{"formula": "CuAgIrBr6", "sg": "R3", "xc": "optB88-vdW", "remark": "doubtful: the smearing may have much effect on the result", "magnetic moment [Bohr magnetons per atom]": 0.10}
{"formula": "beta-triberyllium dinitride", "case": "ε_biax = +3% in the (0001) plane", "xc": "HSE06+BSE", "lowest direct exciton binding energy [eV]": 0.324, "lowest optically allowed excitonic transition energy [eV]": 5.542, "RI at 589 nm (incl. excitons)": 2.239}
{"formula": "orthorhombic IrMnZr", "sg": "Imma", "case": "ε_biax = +0.75% in the (001) plane", "xc": "MACE-MPA-0 (machine-learned potential)", "ΔE vs. the undeformed cell [meV atom⁻¹]": 1.485, "⟨σ∥⟩ (tension positive) [GPa]": 1.956}
{"formula": "Mg3Y2O6", "sg": "R3m", "xc": "MACE-MPA-0 (machine-learned potential)", "bulk elastic modulus [GPa]": 100}